DFT results

At the r2SCAN+rVV10 level, tetragonal (P42/nmc) HfO2 with Ho on 18.8% of the cation sites and compensating vacancies on 4.69% of the O sites (stress-free, one quasi-random Hf26Ho6O61 cell) (remark: the tetragonal cell is distorted, and is tetragonal only on average; nearer to cubic than to tetragonal) shows a mean Bader charge of Ho of 2.22 e, a mean Bader charge of Hf of 2.73 e and a mean Bader charge of O of -1.38 e.